Computed values

We ran ωB97M-V//ωB97X-D3(BJ) on the gas-phase dissociation ZnCl(OEt) → ZnCl + OEt (remark: not checked against measurements; a structure keeps a stray imaginary mode) and found that its bond dissociation energy at 0 K is 3.45 eV.
We ran r2SCAN-D4//ωB97X-D3(BJ) on the reaction SiH$_2$F$_2$(g) → SiH$_2$F(g) + F(g) (remark: not checked against measurements) and found that its bond dissociation energy at 0 K is 6.64 eV.
We ran PBE0-D3(BJ)//ωB97X-D3(BJ) on the gas-phase dissociation BH(NHMe)2 → B(NHMe)2 + H (remark: not checked against measurements) and found that its bond dissociation energy at 0 K is 4.39 eV.
We ran ωB97M-V//ωB97X-D3(BJ) on the reaction BF$_2$(NH$_2$)(g) → BF(NH$_2$)(g) + F(g) (remark: not checked against measurements) and found that its bond dissociation energy at 0 K is 7.35 eV.
When the reaction GeO(OH)$_2$(g) → GeO(OH)(g) + OH(g) is calculated with CCSD(T)//ωB97X-D3(BJ) (remark: not checked against measurements), the bond dissociation energy at 0 K is 4.03 eV.
We ran ωB97M-V//ωB97X-D3(BJ) on the gas-phase dissociation tBuCHO → CH3C(CH2)(CH3)CHO + H (parent molecule: 2,2-dimethylpropanal) (remark: not checked against measurements) and found that its bond dissociation energy at 0 K is 4.31 eV.
We ran r2SCAN-D4//ωB97X-D3(BJ) on the reaction CFClBr$_2$(g) → CFBr$_2$(g) + Cl(g) (remark: not checked against measurements) and found that its bond dissociation energy at 0 K is 3.02 eV.
We ran B2GP-PLYP-D3(BJ)//ωB97X-D3(BJ) on the gas-phase dissociation Rh(Me-amd)(CO) → Rh(Me-amd) + CO (Me-amd: N,N'-dimethylacetamidinato) (remark: not checked against measurements; a ground state's spin is unsure; spin-contaminated) and found that its bond dissociation energy at 0 K is 2.74 eV.
When the reaction CoF$_2$Cl(g) → CoFCl(g) + F(g) is calculated with B2GP-PLYP-D3(BJ)//ωB97X-D3(BJ) (remark: not checked against measurements), the bond dissociation energy at 0 K is 2.76 eV.
We ran PBE0-D3(BJ)//ωB97X-D3(BJ) on the gas-phase dissociation TiF4(SMe2) → TiF3(SMe2) + F (remark: not checked against measurements) and found that its bond dissociation energy at 0 K is 5.30 eV.
When the gas-phase dissociation ZnCl(OPh) → Zn(OPh) + Cl is calculated with r2SCAN-D4//ωB97X-D3(BJ) (remark: not checked against measurements), the bond dissociation energy at 0 K is 4.40 eV.
We ran PBE0-D3(BJ)//ωB97X-D3(BJ) on the gas-phase dissociation Mg(SiH3)Cl → Mg(SiH3) + Cl (remark: not checked against measurements) and found that its bond dissociation energy at 0 K is 4.71 eV.